First-principles data

CoIr2S5 (P21/m) by HSE06+D3 => max. atomic moment 2.34 μB, magnetisation μ$_{0M}$ 0.00 T, min(E$_{non}$-FM) − E$_{FM}$ -125 meV per magnetic atom
BaNi$_{2}$Fe$_{2}$N$_{4}$ (P4/nbm, No. 125) by r²SCAN (remark: the magnetic order is undecided) => max. atomic moment 2.52 μB, magnetisation μ$_{0M}$ 0.00 T, abs((N_↑ − N_↓)/(N_↑ + N_↓)) at E$_{F}$ 0.00 %, min(E$_{non}$-FM) − E$_{FM}$ -24 meV per magnetic atom
CaNb$_{16}$O$_{40}$ (I4/mmm, No. 139) by r²SCAN (remark: the magnetic order is undecided) => max. atomic moment 0.07 μB, magnetisation μ$_{0M}$ 0.02 T, abs((N_↑ − N_↓)/(N_↑ + N_↓)) at E$_{F}$ 34 %
ScW (P4/mmm) by r²SCAN => max. atomic moment 1.34 μB, magnetisation μ$_{0M}$ 0.00 T, abs((N_↑ − N_↓)/(N_↑ + N_↓)) at E$_{F}$ 0.00 %, min(E$_{non}$-FM) − E$_{FM}$ -80 meV per magnetic atom